Calculated properties

| compound | space group | system | method | remark | result |
|---|---|---|---|---|---|
| MgC2 | P42/mnm | Fe substituting for Mg, 1 in 16 | r²SCAN | - | substitution energy 2.56 eV |
| Pb5Sn2Se2Te5 | Cm | Bi substituting for Pb (site 2 of 5), 1 in 15 | HSE06 | - | calculated widest gap near the Fermi level 0.547 eV; calculated gap between filled and empty levels 0.000 eV |
| Pt4CuGa | C2/m | - | r2SCAN+SOC | - | volume 14.4 Å³/atom |
| TiIrPt₂ | P4/mmm | Ag atom occupying a Pt lattice site, 1 in 16 | r2SCAN+rVV10 | - | density of states within about 0.4 eV of the Fermi level 0.467 states/eV per atom |
| HfNi₂As₂ | P3̄m1 | neutral Hf-on-Ni antisite defect, 30-atom cell, from the pure elements | PBEsol | - | formation energy 0.09 eV |
| ordered Hg₀.₅Zn₀.₅S₀.₅Te₀.₂₅Se₀.₂₅ | Cm | - | N12 | - | formation energy -0.31 eV/atom |
| ScGe3 | Cmcm | (001) surface, 9.5 Å film | r²SCAN | - | surface energy 1.09 J/m2 |
| NbTe4 | C2/c | Hf substituting for Nb, 1 in 6 | HSE06 | - | calculated gap between filled and empty levels 0.000 eV |
| HfTi5N5 | P-1 | C substituting for N (site 1 of 3), 1 in 15 | PBEsol | doubtful: two programs disagree under PBEsol | substitution energy 1.94 eV |
| AsP | P2₁/m | Si atom occupying an As lattice site, 1 in 16 | rVV10 | - | substitution energy 0.38 eV |
| W₂Al₅ | P4/mbm | (100) surface, 18.2 Å film | r2SCAN+D3(BJ)-ATM | - | calculated band gap 0.00 eV |
| CsRhSe₂ | R3m | neutral interstitial Cu atom, 28-atom cell | LDA | doubtful: the moment doesn't fit the electron count, so bands are partly filled on this k-mesh | calculated widest gap near the Fermi level 0.526 eV; calculated gap between filled and empty levels 0.000 eV |
| ordered Mg₀.₂₅Hg₀.₇₅Se₀.₅Te₀.₅ | Cmm2 | - | HSE06 | - | calculated widest gap near the Fermi level 0.639 eV; calculated gap between filled and empty levels 0.639 eV |
| manganese ditelluride | P3̄m1 | Ti atom occupying a Mn lattice site, 1 in 9 | r2SCAN+rVV10 | - | density of states within about 0.4 eV of the Fermi level 0.403 states/eV per atom; spin polarisation near the Fermi level 61.38 %; net spin moment of the cell 25.28 μB; largest spin moment on one atom 3.681 μB |
| Co2Rh3NiAl6 | Immm | - | PBEsol | - | volume 12.4 Å³/atom |
| TaVSi | P4/nmm | (100) surface, 8.8 Å film | r²SCAN | - | work function 4.37 eV |